rev-vdW-DF2 gives Ru(C5H7O2)3 adsorbed on Al-modified Ru(0001) (13.2 Al adatoms per nm²) (1.59 nm² cell, acac: acetylacetonate) (remark: this method missed its lab check on clean surfaces; the search may have missed a lower arrangement of the layer; it binds differently on the clean surface) an adsorption energy difference from the bare surface (positive if weaker) of 2.53 eV.